Computed values

Hf₃Fe₂Cu (space group P4/mmm) by PBEsol+DMFT -> max. long-lived d moment (PM state) 0.226 μ_B, largest unscreened (instantaneous) d-shell local moment 1.666 μ_B, quasiparticle mass enhancement 1/Z 1.175
CrPt₇ (space group I4/mmm), -3% [001] uniaxial strain by PBEsol+DMFT -> max. long-lived d moment (PM state) 3.319 μ_B, largest unscreened (instantaneous) d-shell local moment 3.603 μ_B
TiAg2Al (space group Fm-3m) by PBEsol+DMFT -> max. long-lived d moment (PM state) 0.295 μ_B, largest unscreened (instantaneous) d-shell local moment 1.717 μ_B, quasiparticle mass enhancement 1/Z 1.271
W2CoPt4Cu (space group P4/mmm) by PBEsol+DMFT -> max. long-lived d moment (PM state) 0.680 μ_B, largest unscreened (instantaneous) d-shell local moment 1.575 μ_B, quasiparticle mass enhancement 1/Z 1.262
MnCu₄Hg₅ (space group P4/mmm) by PBEsol+DMFT -> max. long-lived d moment (PM state) 3.487 μ_B, largest unscreened (instantaneous) d-shell local moment 3.602 μ_B
FeAl (space group Pnma) by PBEsol+DMFT -> max. long-lived d moment (PM state) 1.178 μ_B, largest unscreened (instantaneous) d-shell local moment 2.018 μ_B, quasiparticle mass enhancement 1/Z 2.648
Ti₃SbO₂ (space group P3̄m1), at 3 gigapascals by PBEsol+DMFT -> max. long-lived d moment (PM state) 0.301 μ_B, largest unscreened (instantaneous) d-shell local moment 1.619 μ_B, quasiparticle mass enhancement 1/Z 1.357
MgZrNi2 (space group P4/mmm), P4/mmm order with 33% unlike pairs by PBEsol+DMFT -> max. long-lived d moment (PM state) 0.068 μ_B, largest unscreened (instantaneous) d-shell local moment 0.986 μ_B, quasiparticle mass enhancement 1/Z 1.203
V₆CSb (space group R3̄) by PBEsol+DMFT -> max. long-lived d moment (PM state) 0.253 μ_B, largest unscreened (instantaneous) d-shell local moment 1.895 μ_B, quasiparticle mass enhancement 1/Z 1.314
Zr2TiWN4 (space group C2/m) by PBEsol+DMFT -> max. long-lived d moment (PM state) 0.061 μ_B, largest unscreened (instantaneous) d-shell local moment 1.377 μ_B, quasiparticle mass enhancement 1/Z 1.046
MoSnS₂Se₂ (space group C2/m) by PBEsol+DMFT -> max. long-lived d moment (PM state) 0.397 μ_B, largest unscreened (instantaneous) d-shell local moment 1.876 μ_B, quasiparticle mass enhancement 1/Z 1.204
MoIn₂SbO₈ (space group Cmmm) by PBEsol+DMFT -> max. long-lived d moment (PM state) 0.919 μ_B, largest unscreened (instantaneous) d-shell local moment 1.657 μ_B